First-principles data

formula; case; method; remark; result
amorphous InGaZnO4 of low density (4.75 g/cm³); "O atom (bonded to 2 In and 1 Zn; 2.83 Å from the defect) at interstitial H (charge -1; as H on metal; nearest metals Ga at 1.6 Å, In at 2.9 Å, Zn at 2.9 Å, In at 3.1 Å and Zn at 3.1 Å)"; LAK on r2SCAN geometries; "such values missed their lab check; a learned potential made the glass; the structure isn't a minimum in HSE06; usually not the lowest form at this charge; includes a lasting rearrangement of the glass"; ¹⁷O NMR quadrupolar coupling parameter C_Q 4.83 MHz
amorphous InGaO_x (In/Ga = 1/1); "O atom (bonded to 3 In; 2.98 Å from the defect) at interstitial H (charge -1; as a hydroxyl; nearest metals Ga at 2.5 Å, In at 2.6 Å, In at 2.8 Å, In at 2.9 Å and In at 3.0 Å)"; LAK on r2SCAN geometries; "such values missed their lab check; a learned potential made the glass; metals trap two of the electrons, and in HSE06 such forms are almost never as stable as charge +1; includes a lasting rearrangement of the glass"; ¹⁷O NMR quadrupolar coupling parameter C_Q 3.19 MHz
a-Ga2O3; "O atom (bonded to 4 Ga; 3.23 Å from the defect) at an O vacancy (charge 0; the missing O was bonded to 4 Ga; nearest metals Ga at 1.4 Å, Ga at 2.0 Å, Ga at 2.1 Å, Ga at 2.2 Å and Ga at 3.4 Å)"; r2SCAN meta-GGA; "such values missed their lab check; a learned potential made the glass"; "¹⁷O NMR quadrupolar coupling parameter C_Q -2.11 MHz; electric-field-gradient (EFG) asymmetry η 0.76"
amorphous In-Zn oxide (In:Zn = 5:1); O atom (bonded to 4 In at 2.11 to 2.41 Å), defect-free, quenched sample 1; r2SCAN with semicore states; "such values missed their lab check; a learned potential made the glass"; ¹⁷O NMR quadrupolar coupling parameter C_Q 2.90 MHz
amorphous In-Ga-Zn-O (In:Ga:Zn = 3:1:2); "O atom (bonded to 1 In, 1 Ga and 2 Zn; 3.49 Å from the defect) at interstitial H (charge -1; as H on metal; nearest metals Ga at 1.6 Å, In at 2.2 Å, Zn at 3.2 Å, Zn at 3.3 Å and Zn at 3.3 Å)"; LAK on r2SCAN geometries; "such values missed their lab check; a learned potential made the glass; usually not the lowest form at this charge"; ¹⁷O NMR quadrupolar coupling parameter C_Q 2.78 MHz
amorphous In-Ga-Zn-O (In:Ga:Zn = 5:1:3); "O atom (bonded to 3 In and 1 Zn; 3.25 Å from the defect) at an O vacancy holding one H (charge +1; as H on metal; the missing O was bonded to 3 In and 1 Zn; nearest metals In at 1.9 Å, In at 2.5 Å, In at 2.5 Å, Zn at 2.6 Å and In at 3.3 Å)"; r2SCAN meta-GGA; "such values missed their lab check; a learned potential made the glass; includes a lasting rearrangement of the glass; the sign means little, as η is near 1"; "¹⁷O NMR quadrupolar coupling parameter C_Q -1.99 MHz; electric-field-gradient (EFG) asymmetry η 0.91"
amorphous In-Ga-Zn-O (In:Ga:Zn = 1:1:2); O atom (bonded to 2 In and 2 Zn at 1.96 to 2.28 Å), undefected host, quenched structure no. 5; HSE06 on r2SCAN geometries; "such values missed their lab check; a learned potential made the glass"; ¹⁷O NMR quadrupolar coupling parameter C_Q -1.99 MHz
amorphous In-Ga-Zn-O (In:Ga:Zn = 1:3:6); "O atom (bonded to 1 Ga and 2 Zn; to 1 In, 1 Ga and 2 Zn without the defect; 3.74 Å from the defect) at interstitial H (charge -1; as a hydroxyl; nearest metals Ga at 2.4 Å, Zn at 2.6 Å, In at 2.7 Å, In at 2.7 Å and Zn at 3.0 Å)"; LAK on r2SCAN geometries; "such values missed their lab check; a learned potential made the glass; metals trap two of the electrons, and in HSE06 such forms are almost never as stable as charge +1"; ¹⁷O NMR quadrupolar coupling parameter C_Q 4.83 MHz
amorphous In-Ga-Zn-O (In:Ga:Zn = 2:3:1); "O atom (bonded to 2 In and 1 Ga; 3.16 Å from the defect) (the lower in coupling of 2 such) at interstitial H (charge +1; as a hydroxyl; nearest metals In at 2.7 Å, In at 2.8 Å, In at 2.9 Å, In at 2.9 Å and In at 3.0 Å)"; HSE06 on r2SCAN geometries; "such values missed their lab check; a learned potential made the glass"; ¹⁷O NMR quadrupolar coupling parameter C_Q 5.64 MHz
amorphous In-Ga-Zn-O (In:Ga:Zn = 1:4:1); "O atom (bonded to 3 Ga; 2.83 Å from the defect) at an O vacancy holding one H (charge +1; as H on metal; the missing O was bonded to 3 Ga; nearest metals Ga at 1.8 Å, Ga at 2.0 Å, Ga at 2.1 Å, Ga at 2.8 Å and Ga at 3.4 Å)"; HSE06 on r2SCAN geometries; "such values missed their lab check; a learned potential made the glass"; ¹⁷O NMR quadrupolar coupling parameter C_Q 4.96 MHz
amorphous In-Ga-Zn-O (In:Ga:Zn = 2:2:1); O atom (bonded to 2 In and 1 Ga at 1.85 to 2.17 Å), undefected host, quenched structure no. 4; LAK on r2SCAN geometries; "such values missed their lab check; a learned potential made the glass"; ¹⁷O NMR quadrupolar coupling parameter C_Q 4.82 MHz
amorphous In-Ga-Zn-O (In:Ga:Zn = 5:1:6); "O atom (bonded to 3 In; to 4 In without the defect; 2.65 Å from the defect) at an O vacancy holding one H (charge +1; as H on metal; the missing O was bonded to 1 In, 1 Ga and 1 Zn; nearest metals Ga at 1.8 Å, Zn at 2.0 Å, In at 2.5 Å, Zn at 3.3 Å and In at 3.8 Å)"; LAK on r2SCAN geometries; "such values missed their lab check; a learned potential made the glass"; ¹⁷O NMR quadrupolar coupling parameter C_Q 4.65 MHz
amorphous In-Ga-Zn-O (In:Ga:Zn = 4:2:3); "O atom (bonded to 1 In and 2 Zn; 3.31 Å from the defect) at an O vacancy holding one H (charge -1; as H on metal; the missing O was bonded to 2 In and 2 Zn; nearest metals Zn at 1.8 Å, Zn at 1.9 Å, In at 2.1 Å, In at 2.5 Å and Zn at 3.6 Å)"; r2SCAN meta-GGA; "such values missed their lab check; a learned potential made the glass; it may ionize in a larger cell; metals trap two of the electrons, and in HSE06 such forms are almost never as stable as charge +1"; "¹⁷O NMR quadrupolar coupling parameter C_Q 5.46 MHz; electric-field-gradient (EFG) asymmetry η 0.20"
amorphous In-Ga-Zn-O (In:Ga:Zn = 3:1:1); O atom (bonded to 3 In and 1 Ga at 1.88 to 2.38 Å), undefected host, quenched structure no. 1; r2SCAN with semicore states; "such values missed their lab check; a learned potential made the glass"; ¹⁷O NMR quadrupolar coupling parameter C_Q -2.19 MHz
amorphous In-Ga-Zn-O (In:Ga:Zn = 1:3:2); "O atom (bonded to 1 In, 1 Ga and 1 Zn; 2.78 Å from the defect) at an O vacancy holding two H (charge 0; as two H on metals; the missing O was bonded to 2 Ga and 1 Zn; nearest metals Ga at 1.9 Å, Ga at 2.0 Å, Zn at 2.2 Å, Ga at 3.1 Å and Ga at 3.2 Å)"; LAK on r2SCAN geometries; "such values missed their lab check; a learned potential made the glass"; ¹⁷O NMR quadrupolar coupling parameter C_Q 4.25 MHz
amorphous In-Ga-Zn-O (In:Ga:Zn = 2:1:1); "O atom (bonded to 2 In and 1 Ga; 2.98 Å from the defect) at an O vacancy holding one H (charge +1; as H on metal; the missing O was bonded to 2 In and 2 Zn; nearest metals Zn at 1.8 Å, Zn at 2.0 Å, In at 2.3 Å, In at 2.6 Å and Ga at 3.4 Å)"; HSE06 on r2SCAN geometries; "such values missed their lab check; a learned potential made the glass"; ¹⁷O NMR quadrupolar coupling parameter C_Q 5.06 MHz